We ran HSE06 on a pair made of Li incorporated on the Al sublattice and Y incorporated on the Al sublattice in 2H-AlN (charge -1, spin 1/2, about Cs symmetry, nucleus: Li with 4 N at 1.95 to 2.18 Å, part of the defect, 2.18 Å from the atom with the most spin) and found that its net p spin on the atom (in its PAW sphere) is 0.001 electrons.
When a pair made of C incorporated on the O sublattice and Ga incorporated on the Al sublattice in alpha-Al2O3 [R-3c] (charge +3, spin 1/2, about C1 symmetry, nucleus: O with 1 C at 1.40 Å and 3 Al at 1.90 to 2.21 Å, 1.4 Å from the atom with the most spin) is calculated with HSE06, the net p spin on the atom (in its PAW sphere) is 0.057 electrons.